Calculations on the band of the O-H stretch of weakly hydrogen-bonded OH bonded to Si (one mode per cell) at the reacting site before the step O-SiH3* + H2O → O-SiH2(OH)* + H2 (earlier: SiH3(NiPr2) binds at O-H and loses NiPr2 as HNiPr2) on OH-terminated α-cristobalite SiO2(101) with 4.9 single Si-OH groups per nm² (1.6 nm² cell) with r2SCAN+rVV10 (remark: such values missed their lab check in r2SCAN+rVV10; rough for a hydrogen-bonded group) yield an anharmonic frequency (Morse estimate) of 3569 cm^-1.
With r2SCAN+rVV10, we obtain for the band of the N-H stretch of weakly hydrogen-bonded NH bonded to two Si (one mode per cell) at the reacting site before the step N-H* + Ru(EtCp)(dmpd) → N-Ru(EtCp)* + Hdmpd (dmpd = 2,4-dimethylpentadienyl) on (0001) surface of β-Si3N4 bearing 6.0 NH2 and 6.0 NH per square nanometer (1.5 nm² cell) (remark: such values missed their lab check in r2SCAN+rVV10; rough for a hydrogen-bonded group) an anharmonic frequency (Morse estimate) of 3222 cm^-1.